Computed values

r2SCAN predicts that a nearest-neighbor C_P–P_In pair in ZB InP (charge -1, C3v symmetry, local vibrational mode: the 6th highest of 6, mostly of atoms other than the defect's C and P, 2-fold degenerate, in a phonon gap) has a maximum single-atom fractional contribution to the kinetic energy of the mode among the 3 phosphorus atoms 2.69 Å from the defect's phosphorus atom of 0.14, a mode kinetic energy fraction on the 2nd largest contributor of the 3 P neighbors 2.69 Å from the defect's P of 0.13, a mode kinetic energy fraction on the 3rd largest contributor of the 3 P neighbours 2.69 Å from the defect's P of 0.13, a mode kinetic energy fraction on the defect P of 0.07, a modal KE fraction (nearby In, maximum of 7 values) of 0.07 and a normalized kinetic energy distribution (KED) weight of the In atom contributing 2nd most to the mode out of 7 nearby of 0.06.
r2SCAN+rVV10 gives Re on Cd's site in wurtzite CdS [P63mc] a Re–S nearest-neighbour bond length for charge +3 of 2.25 Å, a Re displacement from the ideal lattice site, charge state +3 of 0.02 Å, a Re–S nearest-neighbour bond length for charge +2 of 2.27 Å, a Re displacement from the ideal lattice site, charge state +2 of 0.01 Å, a Re–S nearest-neighbour bond length for charge +1 of 2.30 Å and a Re displacement from the ideal lattice site, charge state +1 of 0.03 Å.
rev-vdW-DF2 predicts that the reaction Mo(CH2CHCH2)Cp(CO)2* + O* → Mo(cyclo[CCHCHCHCH])(CH2CHCH2)(CO)2* + OH* on Mo(110) precovered with 9.1 O per nm² (1.75 nm² cell) (remark: this method missed its lab check on clean surfaces' barriers) has an E_act vs. separately adsorbed reactants of 1.83 eV.
PBEsol gives the band of the O-H stretch of OH bonded to Ir and Si (one mode per cell) at the reacting site after the step O-H* + Ir(EtCp)(cod) → O-Ir(cod)* + EtCpH (cod = 1,5-cyclooctadiene) on α-cristobalite SiO2(101) with 4.9 single silanols per nm² (1.6 nm² cell) (remark: not checked against measurements; another conformer than in r2SCAN+rVV10; the product may have lower forms) an absolute IR intensity A per cell (E-field perpendicular to the surface) of 6.4 km/mol.